[hybrid DFT (HSE06)] Mn (space group R-3m), -2% biaxial strain in the (0001) plane: N(E) within ~0.2 eV of E_F = 0.856 states/eV per atom, average band velocity magnitude at E_F = 3.747 10⁵ m/s, ΔE vs. the undeformed cell = 19.87 meV atom⁻¹, average of the two in-plane principal stresses (tension taken as positive) = -16.07 GPa
[DFT (r2SCAN)] Ir6 Rh1 Ti1 (space group Fm-3m) (remark: doubtful): N(E) within ~0.2 eV of E_F = 0.683 states/eV per atom
[MS-B86bl] As2 Ba1 Ni1 Zn1 (space group I-4m2): N(E) within ~0.2 eV of E_F = 0.586 states/eV per atom
[r2SCAN+SOC] Al1 Ba1 Sn1 Zn2 (space group I4mm): N(E) within ~0.2 eV of E_F = 0.330 states/eV per atom
[hybrid DFT (HSE06)] Au1 In1 Te4 (space group C2/m), -1.5% biaxial strain in the (001) plane: N(E) within ~0.2 eV of E_F = 0.098 states/eV per atom, ΔE vs. the undeformed cell = 2.320 meV atom⁻¹, average of the two in-plane principal stresses (tension taken as positive) = -0.792 GPa
[DFT (PBEsol)] Al1 Mg3 (space group Fm-3m): N(E) within ~0.2 eV of E_F = 0.392 states/eV per atom, average band velocity magnitude at E_F = 11.41 10⁵ m/s
[DFT (PBEsol)] O1 Sc3 (space group R-3c): N(E) within ~0.2 eV of E_F = 1.091 states/eV per atom, G_Hill = 51.49 GPa, Young's modulus E in the Hill approximation = 130.5 GPa, elastic constant C11 = 156.7 GPa, elastic constant C12 = 70.99 GPa, elastic constant C13 = 50.91 GPa
[AM05] Ca1 Ga1 Pt2 Si1 (space group I4mm): N(E) within ~0.2 eV of E_F = 0.494 states/eV per atom
[hybrid DFT (HSE06)] Hf1 In1 N1 Ti1 (space group P-3m1): N(E) within ~0.2 eV of E_F = 0.318 states/eV per atom
[HSE12s] Au2 Ba1 Sn2 (space group I4/mmm): N(E) within ~0.2 eV of E_F = 0.390 states/eV per atom
[DFT (r2SCAN)] Pd1 Ta1 (space group Pmma): N(E) within ~0.2 eV of E_F = 0.938 states/eV per atom, average band velocity magnitude at E_F = 3.725 10⁵ m/s
[DFT (r2SCAN)] Ga1 In2 Te3 (space group P-3m1), +1% biaxial strain in the (0001) plane: N(E) within ~0.2 eV of E_F = 0.389 states/eV per atom, free-carrier plasma energy averaged over all directions = 5.038 eV, ab-plane unscreened plasma frequency = 5.061 eV, (ρλ)_avg over directions = 16.80 10⁻¹⁶ Ω m², product of resistivity and electron mean free path in the ab plane = 16.41 10⁻¹⁶ Ω m², product of resistivity and electron mean free path along the c direction = 17.63 10⁻¹⁶ Ω m²
[DFT (r2SCAN)] Nb1 Sb1 Zr1 (space group I4/mmm), +2% biaxial strain in the (100) plane, other dimensions held: N(E) within ~0.2 eV of E_F = 0.559 states/eV per atom, ΔE vs. the undeformed cell = 15.17 meV atom⁻¹, average of the two in-plane principal stresses (tension taken as positive) = 5.431 GPa
[DFT (r2SCAN)] In1 S1 Te1 (space group Cmcm): N(E) within ~0.2 eV of E_F = 0.203 states/eV per atom
[DFT (LDA)] Ca1 Ir1 Rh3 Y1 (space group R3m), +2.4% shear strain between [0001] and [1-100]: N(E) within ~0.2 eV of E_F = 0.857 states/eV per atom
[DFT (r2SCAN)] Sc2GeC (space group P63/mmc): N(E) within ~0.2 eV of E_F = 0.185 states/eV per atom